With r2SCAN, we obtain for orthorhombic GaCdSbS (space group Pmn2$_1$) an energy of formation of -0.50 eV per atom.

Calculations on Tl4BaTe3 (space group I4/mcm) with r2SCAN+rVV10 yield an energy of formation of -0.77 eV per atom.

Calculations on monoclinic GaInSe$_2$Cl$_2$ (space group P2$_1$) with HSE06 yield an energy of formation of -0.94 eV per atom.

With r2SCAN, we obtain for orthorhombic Tc$_2$ScSiC (space group Cmcm) an energy of formation of -0.54 eV per atom.

Calculations on tetragonal Nb$_4$ScC$_4$N (space group P4/nmm) with r2SCAN yield an energy of formation of -0.94 eV per atom.

Calculations on tetragonal Mn$_2$NaGe$_2$ (space group I4/mmm) with revTPSS yield an energy of formation of -0.02 eV per atom.

With r2SCAN, we obtain for Mg2AuIn (space group P4/mmm) an energy of formation of -0.38 eV per atom.

Calculations on cubic Y$_8$O$_7$ (space group Fm$\bar{3}$m) with r2SCAN yield an energy of formation of -2.79 eV per atom.

Calculations on trigonal GaSiAsSe (space group P$\bar{3}$m1) with vdW-DF3-opt2 yield an energy of formation of -0.30 eV per atom.

With r2SCAN, we obtain for orthorhombic Ga$_2$ZnSiN$_4$ (space group Pmn2$_1$) an energy of formation of -0.80 eV per atom.

Calculations on triclinic AuAsI (space group P$\bar{1}$) with r2SCAN+rVV10 yield an energy of formation of -0.06 eV per atom.

Calculations on TiSCl (space group Pmmn) with r2SCAN+rVV10 yield an energy of formation of -1.79 eV per atom.

With r2SCAN+rVV10, we obtain for In3Na2ScTe6 (space group I4/mcm) an energy of formation of -0.75 eV per atom.

With r2SCAN, we obtain for orthorhombic NbYB$_4$ (space group Pmmm) an energy of formation of -0.73 eV per atom.

Calculations on CsAl(CN2)2 (space group Fdd2) with r2SCAN yield an energy of formation of -0.62 eV per atom.

Calculations on monoclinic Cd$_3$MgSi$_4$P$_8$ (space group C2) with HSEsol yield an energy of formation of -0.32 eV per atom.